[r2SCAN+rVV10] clean (110) surface of tungsten, surface W atom (bonded to H and 10 W, and to 2 C of the adsorbate; 0.1 Å above the adsorbate-free surface's top heavy atom) beside intact adsorbed butanal, adsorbed at an areal density of 0.88/nm²: W–H bond length = 2.06 Å, minimum W–W bond length = 2.75 Å, largest bond length d(W–W) = 3.20 Å, min. W-C bond length (C in adsorbate) = 2.36 Å, longest surface–adsorbate W–C bond = 2.60 Å